Computed values

Na3Sc3HfO8 in R-3m
functional: r2SCAN
Na-site V_zz: -0.72 ×10²¹ V/m²
(V_xx − V_yy)/V_zz at the Na site: 0.56
Na quadrupolar coupling magnitude: 1.82 MHz
Na NQR frequency ν_NQR (highest line): 0.957 MHz
Sc-site V_zz: 2.86 ×10²¹ V/m²
(V_xx − V_yy)/V_zz at the Sc site: 0.02

Fe4Pd15Te in P4/mmm
functional: r2SCAN
Te-site V_zz: 9.61 ×10²¹ V/m²
(V_xx − V_yy)/V_zz at the Te site: 0.00

Hf2Cr2Si2C in C2/m
functional: r2SCAN
Hf-site V_zz: 4.86 ×10²¹ V/m²
(V_xx − V_yy)/V_zz at the Hf site: 0.99
Hf quadrupolar coupling magnitude: 396 MHz
Hf NQR frequency ν_NQR (highest line): 75.9 MHz
Cr-site V_zz: -3.97 ×10²¹ V/m²
(V_xx − V_yy)/V_zz at the Cr site: 0.89

Pd2PtGa8 in C2/m, #12
functional: r2SCAN
Pd-site V_zz: -2.21 ×10²¹ V/m²
(V_xx − V_yy)/V_zz at the Pd site: 0.84
Pd quadrupolar coupling magnitude: 35.3 MHz
Pd NQR frequency ν_NQR (highest line): 9.59 MHz

La5AuSn3 in P6_3/mcm, #193
functional: r2SCAN
Sn-site V_zz: 8.50 ×10²¹ V/m²
(V_xx − V_yy)/V_zz at the Sn site: 0.41

La5RuAg4 in P4/mmm, #123
functional: r2SCAN
Ru-site V_zz: 0.78 ×10²¹ V/m²
(V_xx − V_yy)/V_zz at the Ru site: 0.00
Ru quadrupolar coupling magnitude: 8.69 MHz
Ru NQR frequency ν_NQR (highest line): 2.61 MHz

Sr2MgNi2 in Immm, #71
functional: r2SCAN
Sr-site V_zz: 5.14 ×10²¹ V/m²
(V_xx − V_yy)/V_zz at the Sr site: 0.88
Sr quadrupolar coupling magnitude: 37.9 MHz
Sr NQR frequency ν_NQR (highest line): 5.90 MHz
Mg-site V_zz: 1.76 ×10²¹ V/m²
(V_xx − V_yy)/V_zz at the Mg site: 0.44

Y4GaTe3 in P2/c, #13
functional: r²SCAN+rVV10
Ga-site V_zz: 0.66 ×10²¹ V/m²
(V_xx − V_yy)/V_zz at the Ga site: 0.48
Ga quadrupolar coupling magnitude: 2.74 MHz
Ga NQR frequency ν_NQR (highest line): 1.42 MHz